Calculated properties

- Mg3Cd3Zn2O8 (Amm2), neutral Zn vacancy, 32-atom cell: LC-ωPBE total magnetic moment per cell 2 μ_B
- low cristobalite (SiO<sub>2</sub>), (001) surface plane, film 10.6 angstroms in thickness: SCAN (remark: doubtful: it includes the strain energy of another functional's geometry) surface formation energy 2.18 J m⁻² [lab value: SiO2 (amorphous): mean surface energy = 0.259 J/m² (296 K, heat of solution)]
- Ni8Sb (I4/mmm), neutral Ni vacancy (next to 11 Ni and 1 Sb), 27-atom cell: r2SCAN mean radial displacement of the defect's first coordination shell (positive outward) -0.029 Å, largest displacement magnitude among host-lattice atoms 0.182 Å
- CaMgMo<sub>2</sub>O<sub>8</sub> (P422): HSE03 (remark: doubtful) orientationally averaged effective hole mass (harmonic average) 1.748 m0
- ScIn<sub>4</sub>GaN<sub>6</sub> (P3), neutral gallium antisite on the indium site (Ga<sub>In</sub>) (site 1 of 2), 36 atoms per supercell, pure elements as reference: r2SCAN+rVV10 ΔE<sub>f</sub> -0.94 eV
- Y<sub>3</sub>Cu<sub>2</sub>Al (P4/mmm), neutral copper antisite on the aluminum site (Cu<sub>Al</sub>), 24 atoms per supercell, pure elements as reference: PBEsol ΔE<sub>f</sub> 0.70 eV
- Ag2Cu3Al2 (P3m1), In substituting for Al (site 3 of 4), 25% In: r2SCAN a-axis length 2.852 Å, c lattice constant 29.62 Å, doped-site bond distance d<sub>avg</sub>, averaged over the 12 nearest neighbours 2.818 Å, change in cell volume per atom 4.251 %
- Ir<sub>2</sub>PtNiAl<sub>4</sub> (P4mm), (110) surface plane, film 10.4 angstroms in thickness: r2SCAN mean nearest-neighbour (NN) spacing 2.516 Å, separation of the film's two opposite outermost atomic planes 8.719 Å, shortest nearest-neighbor distance 2.401 Å
- Mg<sub>2</sub>PdO<sub>4</sub> (Cmmm), substitutional copper on the palladium site (Cu<sub>Pd</sub>), substitution level 1/4: PBEsol (remark: doubtful) calculated largest energy gap near the Fermi level 0.757 eV
- Sb<sub>2</sub>STe<sub>2</sub> (R-3m), substitutional germanium on the antimony site (Ge<sub>Sb</sub>), substitution level 1/14: MACE-MPA-0+D3(BJ) (machine-learned potential) ΔE<sub>sub</sub> 0.09 eV
- BeCu2SnTe4 (I-4): GW (G0W0 from r2SCAN) calculated largest energy gap near the Fermi level 0.457 eV, calculated gap between the highest occupied and lowest unoccupied levels 0.457 eV
- NaPbIrH6 (F-43m), (110) surface, 7.8 Å film: HSE06 ionization potential 5.24 eV
- MoSi<sub>2</sub>O<sub>6</sub> (C2/c), (001) surface plane, film 9.7 angstroms in thickness: vdW-DF-cx conduction band minimum below the vacuum level 6.47 eV
- SrCuGe (P-6m2), substitutional lithium on the copper site (Li<sub>Cu</sub>), substitution level 1/8: r2SCAN a-axis length 4.189 Å, c lattice constant 4.659 Å, doped-site bond distance d<sub>avg</sub>, averaged over the 3 nearest neighbours 2.527 Å, change in cell volume per atom 1.284 %
- Cd<sub>3</sub>ZnS<sub>3</sub>Te (P1), substitutional antimony on the cadmium site (Sb<sub>Cd</sub>) (site 2 of 6), substitution level 1/12: PBEsol (remark: doubtful) total magnetic moment per cell 0.167 μ_B, maximum local spin moment 0.043 μ_B
- SrBiAs (Cmcm), neutral bismuth vacancy (V<sub>Bi</sub>), 30-atom supercell: r2SCAN (remark: doubtful: the cells may differ in a second way, such as a distortion that only some of them made, so their differences needn't come from the stated change) largest displacement magnitude among host-lattice atoms 0.332 Å
- Mg<sub>4</sub>IrPdIn<sub>2</sub> (P-6m2): PBEsol lowest q = 0 optical phonon frequency ν<sub>opt</sub> (minus sign if imaginary) 58.00 1/cm
- SrNi2Si2N (I4/mmm): r2SCAN near-Fermi-level density of states (DOS, window half-width ≈ 0.2 eV) 0.325 states/eV per atom
- Sr2CaAu2 (P4/mbm), neutral Au vacancy, 40-atom cell, from the pure elements: HSE06 (remark: doubtful: it includes the strain energy of another functional's geometry) ΔE<sub>f</sub> 1.61 eV
- MgZn3Se2Te2 (Cmm2): HSE06 ΔH<sub>f</sub> -0.83 eV atom⁻¹
- PtPdSi (Pnma): rMS-RPBEl near-Fermi-level density of states (DOS, window half-width ≈ 0.4 eV) 0.183 states/eV per atom
- Ag<sub>2</sub>ZnSiO<sub>4</sub> (Pc), substitutional rhenium on the zinc site (Re<sub>Zn</sub>), substitution level 1/4: PBEsol (remark: doubtful: two programs disagree under PBEsol) ΔE<sub>sub</sub> 3.58 eV
- Cr3Si-type Nb<sub>3</sub>Rh: optB88-vdW near-Fermi-level density of states (DOS, window half-width ≈ 0.4 eV) 0.946 states/eV per atom
- 6R-TaSe<sub>2</sub> (R3m), substitutional ruthenium on the tantalum site (Ru<sub>Ta</sub>) (site 1 of 2), substitution level 1/8: r2SCAN+D3(BJ) a-axis length 3.457 Å, c lattice constant 38.01 Å, doped-site bond distance d<sub>avg</sub>, averaged over the 6 nearest neighbours 2.543 Å, change in cell volume per atom 0.025 %